Calculated properties

Within DFT (LDA), Sn3ReS8 (P-6m2) (on the lattice of Mo3ReS8) is found to have a magnetization M of 0.00 μB/atom.
Within vdW-DF-cx, K₂ReF₄Cl₂ (P4/mmm, no. 123) (pressure: 4.5 GPa) is found to have a magnetization M of 0.29 μB/atom.
hexagonal MnNiGe (P63/mmc) was studied in DFT-r2SCAN, where its magnetization M equals 1.22 μB/atom.
Within DFT-PBE, Cr2Co5Ge5 (Cmcm) is found to have a magnetization M of 0.08 μB/atom.
gamma′-Fe₂Ni₂N (+2.4% biaxial strain parallel to (001), zero out-of-plane strain) was studied in DFT-PBEsol, where its magnetization M equals 1.27 μB/atom.
Within DFT-PBEsol, CrTiCN (Pmmm, no. 47) is found to have a magnetization M of 0.00 μB/atom.
Within DFT-r2SCAN, NaV6CuO12 (P2) is found to have a magnetization M of 0.40 μB/atom.
Within DFT-PBE, La₂Fe₂Zn₃Bi (Cmcm, no. 63) is found to have a magnetization M of 0.48 μB/atom.